Calculated properties

Crystal & Symmetry & Case & Method & Remark & Result \\
\hline
monoclinic hafnium dioxide & - & C–Si defect pair ($\mathrm{C_{O}}$–$\mathrm{Si_{Hf}}$), lowest-energy configuration for each charge state & DD-r2SCAN & the supercell may bias an open shell's anisotropy; not checked against measurements & change in formation energy per unit tensile biaxial strain in the (001) plane for charge state +3 with the Fermi level at the valence band maximum -60 meV/%; linear coefficient of E$_f$(ε) for uniaxial stress in the [100] direction, ε > 0 in tension, charge state +3, ε$_F$ at the VBM -5 meV/% \\
monoclinic ZrO2 & P21/c & Re on Zr's site, in its lowest form at each charge & DD-r2SCAN & the supercell may bias an open shell's anisotropy; not checked against measurements & change in formation energy per unit tensile biaxial strain in the (001) plane for charge state +1 with the Fermi level at the valence band maximum 116 meV/%; linear coefficient of E$_f$(ε) for uniaxial stress in the [100] direction, ε > 0 in tension, charge state +1, ε$_F$ at the VBM 62 meV/% \\
α-aluminium oxide & No. 167 & C–H defect pair ($\mathrm{C_{O}}$–$\mathrm{H_{i}}$), lowest-energy configuration for each charge state & DD-r2SCAN & the supercell may bias an open shell's anisotropy; not checked against measurements & formation energy sensitivity to equibiaxial tensile strain in the (001) plane for the defect with charge 0, ∂E$_{form}$/∂ε -123 meV/%; lowest slope of formation energy vs. tensile strain among defect orientations, uniaxial stress along [100], charge 0 -67 meV/%; strain sensitivity of the defect formation energy under [100] uniaxial tensile stress, signed maximum over orientations (q = 0) -21 meV/% \\
β-gallia & No. 12 & C–Mg defect pair ($\mathrm{C_{O}}$–$\mathrm{Mg_{Ga}}$), lowest-energy configuration for each charge state & r²SCAN & the pair may not be bound; the supercell may bias an open shell's anisotropy; not checked against measurements & change in formation energy per unit tensile biaxial strain in the (001) plane for charge state -2 with the Fermi level at the valence band maximum -221 meV/%; linear coefficient of E$_f$(ε) for uniaxial stress in the [100] direction, ε > 0 in tension, charge state -2, ε$_F$ at the VBM -70 meV/% \\
beta-Si3N4 & P63/m & Al on Si's site next to interstitial O, in its lowest form at each charge & DD-r2SCAN & the supercell may bias an open shell's anisotropy; not checked against measurements & formation energy sensitivity to equibiaxial tensile strain in the (001) plane for the defect with charge 0, ∂E$_{form}$/∂ε -155 meV/%; lowest slope of formation energy vs. tensile strain among defect orientations, uniaxial stress along [100], charge 0 -48 meV/%; strain sensitivity of the defect formation energy under [100] uniaxial tensile stress, signed maximum over orientations (q = 0) -38 meV/% \\
α-quartz SiO2 & P3221 & B on Si's site next to B on Si's site, in its lowest form at each charge & HSE & the supercell may bias an open shell's anisotropy; not checked against measurements & change in formation energy per unit tensile biaxial strain in the (001) plane for charge state -1 with the Fermi level at the valence band maximum 93 meV/%; strain derivative of the defect formation energy for uniaxial stress along [100] (tensile strain positive), charge state -1, E$_F$ at the VBM, minimum over defect orientations 31 meV/%; max. dE_f/dε over orientations (uniaxial stress ∥ [100], tensile ε > 0, q = -1, E$_F$ = E$_{VBM}$) 58 meV/% \\
InGaZnO4 & P2/m & Hf on In's site next to a vacancy of Ga, with its cations ordered, in its lowest form at each charge & DD-r2SCAN & the supercell may bias an open shell's anisotropy; not checked against measurements & change in formation energy per unit tensile biaxial strain in the (001) plane for charge state -1 with the Fermi level at the valence band maximum -144 meV/%; linear coefficient of E$_f$(ε) for uniaxial stress in the [100] direction, ε > 0 in tension, charge state -1, ε$_F$ at the VBM -19 meV/% \\
bixbyite indium sesquioxide & No. 206 & Cr atom occupying an In lattice site ($\mathrm{Cr_{In}}$), lowest-energy configuration for each charge state & HSE & the supercell may bias an open shell's anisotropy; not checked against measurements & biaxial strain coefficient of the defect formation energy ((001) plane, tensile positive), lowest value over all orientations, charge state +1, Fermi energy at the valence-band edge 105 meV/%; max. slope of formation energy vs. (001) biaxial tensile strain across orientational variants of the defect, q = +1, E$_F$ = VBM 120 meV/%; strain derivative of the defect formation energy for uniaxial stress along [110] (tensile strain positive), charge state +1, E$_F$ at the VBM, minimum over defect orientations 32 meV/%; max. dE_f/dε over orientations (uniaxial stress ∥ [110], tensile ε > 0, q = +1, E$_F$ = E$_{VBM}$) 40 meV/% \\